Q: What does transition-state theory on rev-vdW-DF2//r2SCAN+rVV10 give for the reaction Mo(NtBu)2(NMe2)2 → Mo(NtBu)(NMe2)2* + NtBu* (Mo(NtBu)2(NMe2)2 = bis(tert-butylimido)bis(dimethylamido)molybdenum) at a full inhibitor layer of trimethoxy(propyl)silane (bound by Si(nPr)(OMe)3 → SiC5H13O2* + CH2O* + ½ H2; 2.0 per nm²), less one molecule per cell, on clean Mo(110) (1.54 nm² cell, gas at 10 Pa) (remark: not checked against measurements; a structure isn't fully relaxed; from a constrained structure, not a true saddle; the final products' energy is unknown; the inhibitors move aside, over an unknown barrier; the top may be a constrained point on the way into the layer; with estimated vibrations)?
A: The log10 of the net rate per site in s⁻¹, ignoring competing reactions (150 °C) is -43.7, the log10 of the net rate per site in s⁻¹, ignoring competing reactions (250 °C) is -36.5 and the log10 of the net rate per site in s⁻¹, ignoring competing reactions (350 °C) is -31.6.

Q: What does transition-state theory on r2SCAN+rVV10 give for the reaction [C2H5O]* + Ru(EtCp)2 → EtCp* + [C2H5O]Ru(EtCp) (Ru(EtCp)2 = bis(ethylcyclopentadienyl)ruthenium) at a full inhibitor layer of ethanol (bound by EtOH → C2H5O* + ½ H2; 6.7 per nm²) on bare W(110) (1.48 nm² cell, gas at 10 Pa) (remark: not checked against measurements; an inhibitor lifts off the surface, over an unknown barrier; from a constrained structure, not a true saddle; the final products' energy is unknown; with estimated vibrations)?
A: The log10 of the net rate per site in s⁻¹, ignoring competing reactions (150 °C) is -54.8, the log10 of the net rate per site in s⁻¹, ignoring competing reactions (250 °C) is -44.7 and the log10 of the net rate per site in s⁻¹, ignoring competing reactions (350 °C) is -37.8.